First-principles data

With DFT-r2SCAN, we obtain for Mg3As2 in Pn-3m a ΔHf of -0.6 eV per atom. In experiments on Mg3As2 (phase not stated), the formation enthalpy is -371.5 kJ/mol (298 K).

With DFT-PBEsol, we obtain for the (110) surface of tetragonal WAlAs in I4mm, No. 107 (9.3 Å film) a ⟨dNN⟩ of 2.591 Å, a distance between the top and bottom atomic planes of the slab of 7.252 Å and a shortest interatomic distance of 2.522 Å.